Computed values

Co(0001) on In2O3(110) (bixbyite structure) by r2SCAN+rVV10 (remark: this method failed a lab check: a work of adhesion's change between two substrates) -> interface separation energy 2.00 J/m2, adhesion energy Wad (capped at twice the metal's surface energy) 2.00 J/m2, equilibrium contact angle 102 °
P-6m2 InSe(0001) on R3c BaB2O4(11-20) by r2SCAN+rVV10 -> work of separation per unit area 0.29 J/m2, shortest nearest-neighbor distance across the interface 2.96 Å, interface dipole 0.46 eV
Ta3Al2C(100) (P4_132)/AgTaF6(001) (P4_2/mcm) junction by r2SCAN+rVV10 (remark: this method failed a lab check: work of separation) -> work of separation per unit area 1.56 J/m2
Pm-3m ZrRu(110) on Fd-3m TiW(110) [bcc (110)] by r2SCAN+rVV10 -> work of separation per unit area 5.21 J/m2, shortest nearest-neighbor distance across the interface 2.68 Å, work function difference (film minus the substrate) -0.26 eV
NbN(10-11) (P-6m2)/BaCu2S2(100) (Pnma) junction by r2SCAN+rVV10 (remark: this method failed a lab check: work of separation) -> work of separation per unit area 3.02 J/m2
Pm-3n V3Sn(100) on R-3c Al2O3(01-12) by r2SCAN+rVV10 (remark: this method failed a lab check: work of separation) -> work of separation per unit area 2.14 J/m2
Sn(100) deposited on N-terminated ε-TaN-type TaN(11−21) by r2SCAN+rVV10 -> interface separation energy 1.47 J/m2, adhesion energy Wad (capped at twice the metal's surface energy) 1.19 J/m2, equilibrium contact angle 0 °, equilibrium interface separation deq 2.13 Å
Ba2TiSi2O8(110) (P4bm)/CaCN2(11-20) (R-3m) junction by r2SCAN+rVV10 -> work of separation per unit area 1.19 J/m2, shortest nearest-neighbor distance across the interface 1.96 Å, interface dipole 0.60 eV
Lu2O3(100) (Ia-3)/SrGd2O4(001) (Pnma) junction by r2SCAN+rVV10 -> work of separation per unit area 1.84 J/m2, shortest nearest-neighbor distance across the interface 2.05 Å, interface dipole -0.51 eV
HfGe2(010) (Cmcm)/Zr2Ni(110) (I4/mcm) junction by r2SCAN+rVV10 -> work of separation per unit area 3.87 J/m2, shortest nearest-neighbor distance across the interface 2.72 Å, work function difference (film minus the substrate) 1.70 eV
Cu(111) deposited on Mo-terminated MoC(0001) by r2SCAN+rVV10 -> interface separation energy 3.91 J/m2, adhesion energy Wad (capped at twice the metal's surface energy) 3.71 J/m2, equilibrium contact angle 0 °, equilibrium interface separation deq 2.24 Å
CsS(011) (Immm)/MgB7(001) (Imma) junction by r2SCAN+rVV10 -> work of separation per unit area 0.98 J/m2, shortest nearest-neighbor distance across the interface 1.89 Å, interface dipole -1.10 eV